Within PBE0-D3(BJ)/SMD//B3LYP-D4, the aqueous cleavage of the Si-O bond of Si(OH)2-O in the ring Si(OH)2O(SiH2O)2 (a cluster model of strained SiO2) by water (associative mechanism, in pure water, 3 extra water molecules treated explicitly) (remark: this method missed its lab check; the change with temperature is unreliable) is found to have a lg(k/s⁻¹) per bond from Eyring theory in pure H2O at 80 °C of 0.0 and a lg(k/s⁻¹) per bond from Eyring theory in pure H2O at 160 °C of 0.7.
Within ωB97M-V/C-PCM//B3LYP-D4, water-induced Ge–O bond scission in aqueous Ge(OH)2F-OGe(OH)3 (a molecular model of GeO2) (associative mechanism, in pure water, 3 extra water molecules treated explicitly) (remark: this method missed its lab check; the change with temperature is unreliable) is found to have a lg(k/s⁻¹) per bond from Eyring theory in pure H2O at 80 °C of 8.6 and a lg(k/s⁻¹) per bond from Eyring theory in pure H2O at 160 °C of 7.5.